Simulation summary

MACE-MPA-0 (machine-learned potential) run on Ca2IrO4 (I4/mmm) finished: lowest zone-center optical phonon frequency (negative if imaginary) = -58.93 cm^-1
DFT-PBEsol run on AlIr6Mg5 (Immm) finished: near-Fermi-level density of states (DOS, window half-width ≈ 0.4 eV) = 0.706 states/eV per atom, G_Hill = 79.26 GPa, VRH Young's modulus = 205.3 GPa, Hill-averaged Poisson ratio = 0.295, polycrystalline longitudinal sound velocity = 4.666 km s⁻¹, v_t (polycrystal) = 2.517 km s⁻¹
TPSS run on Cs2PdF3Br (Amm2), -2.25% biaxial strain in the (001) plane finished: calculated direct band gap = 1.877 eV
PET-OMat-S (machine-learned potential) run on Hf3N4Nb (Fmmm) finished: G_Hill = 124.2 GPa, VRH Young's modulus = 321.4 GPa, highest Gamma-point phonon wavenumber of the calculated cell = 550.9 cm^-1, E − E(Pmmm ordering) = -8.217 meV per atom, Hill-averaged Poisson ratio = 0.294, polycrystalline longitudinal sound velocity = 5.876 km s⁻¹
PET-MAD-S 1.6 (machine-learned potential) run on BGa4In3Sb8 (P3m1), +2.4% uniaxial strain along [11-20] finished: energy relative to the unstrained structure = 3.406 meV per atom, uniaxial stress σ (positive in tension) = 1.552 GPa
HSEsol run on S2Ta (Fmm2), started as Cmm2 (remark: doubtful: it includes the strain energy of another functional's geometry) finished: energy difference ΔE with respect to the Fmm2 phase = -2.31 meV per atom
DFT-PBEsol run on BrLi6O5P (F-43m) finished: G_Hill = 34.25 GPa, VRH Young's modulus = 87.14 GPa, elastic constant C11 = 105.0 GPa, elastic constant C12 = 43.14 GPa, elastic constant C44 = 36.64 GPa
DFT-HSE06 run on Au5GeZn4 (P4/mmm) (remark: doubtful: it includes the strain energy of another functional's geometry) finished: formation energy = -0.1 eV atom⁻¹
DFT-PBEsol run on BiO4Sc (Cmmm) finished: formation energy = -2.0 eV atom⁻¹
RPA@r²SCAN run on Cu3Ga2 (P-3m1) finished: formation energy = -0.1 eV atom⁻¹
rev-vdW-DF2 run on Mo4Te7Se (Cm), -3.6% biaxial strain in the (100) plane, other dimensions held (remark: doubtful) finished: conduction-band effective mass = 0.40 m0
HSEsol run on AgIn2MnTe4 (I-42m) finished: calculated band-gap energy = 0.0 eV
r²SCAN+rVV10 run on H6N4NiO4 (C2/m) finished: volume = 9 Å3/atom
DFT-r2SCAN run on Co3CuInSn (P3m1) finished: near-Fermi-level density of states (DOS, window half-width ≈ 0.2 eV) = 0.551 states/eV per atom
rev-vdW-DF2 run on I3Ru (P6_3/mcm) finished: volume = 32 Å3/atom
PET-MAD-S 1.6 (machine-learned potential) run on La2NaSSe3Tl (P1) finished: volume = 30 Å3/atom
DFT (LDA) run on AlNiSn (F-43m) finished: formation energy = -0.4 eV atom⁻¹
DFT-r2SCAN run on Fe2Mn3NiPt2 (Pmm2) finished: formation energy = -0.2 eV atom⁻¹
DFT-r2SCAN run on Ir7Ni2Rh (P3m1), +3% uniaxial strain along [0001], other dimensions held finished: avg. NN distance r_NN = 2.659 angstrom, shortest Ni–neighbor distance in the first coordination shell = 2.601 angstrom, longest Ni bond length in the first coordination shell = 2.710 angstrom
DFT-r2SCAN run on Zn3Al4Ga (R-3m), +1.2% shear strain between [1-100] and [11-20] finished: calculated band-gap energy = 0.0 eV
HSE06+D3(BJ) run on C10H6N4O4 (Fmmm) (remark: doubtful) finished: conduction-band effective mass = 1.49 m0
MACE-MPA-0 (machine-learned potential) run on CsAlTe2 (Immm) (remark: without LO-TO splitting) finished: maximum zone-center phonon frequency (no LO-TO splitting) = 319 cm^-1
PET-OMAD-S (machine-learned potential) run on 8H-SZn, started as P63mc finished: formation energy = -0.8 eV atom⁻¹; vs observed: SZn (phase not stated): formation enthalpy = -202.9 kJ/mol (298 K)
PET-MAD-S 1.6 (machine-learned potential) run on MgAgInTe3 (Cm) finished: formation energy = -0.6 eV atom⁻¹
EAM (force field) run on Cu7Pd2 (P-31m) finished: lowest zone-center optical phonon frequency (negative if imaginary) = 69.38 cm^-1
DFT-PBEsol run on CdCl4Ti2 (C2/m), on the lattice of Ti2CdBr4 finished: near-Fermi-level density of states (DOS, window half-width ≈ 0.2 eV) = 0.396 states/eV per atom, G_Hill = 7.91 GPa, VRH Young's modulus = 17.02 GPa, Hill-averaged Poisson ratio = 0.075, polycrystalline longitudinal sound velocity = 2.390 km s⁻¹, v_t (polycrystal) = 1.620 km s⁻¹
DFT-r2SCAN run on CrNiW (Imma), +2% biaxial strain in the (010) plane, other dimensions held finished: calculated band-gap energy = 0.0 eV
HSE12s run on C3HfNbW (P3m1), on the lattice of TiWNbC3 finished: near-Fermi-level density of states (DOS, window half-width ≈ 0.2 eV) = 0.258 states/eV per atom
DFT-PBEsol run on Bi4Sc5Te (I4/mmm) finished: formation energy = -0.8 eV atom⁻¹
DFT-HSE06 run on Ni8Pt (I4/mmm), spins ferromagnetic finished: near-Fermi-level density of states (DOS, window half-width ≈ 0.4 eV) = 0.373 states/eV per atom, spin polarization around the Fermi energy = -44.45 %, largest local magnetic moment (spin contribution) = 1.091 Bohr magnetons
HSE12s run on Ni2O7V2 (C2/c) (remark: not the ground state) finished: calculated band-gap energy = 4.0 eV
DFT (LDA) run on Al2CoCuIr2Ti2 (P-4m2), spins parallel finished: net magnetic moment μ = 0.1 μB per atom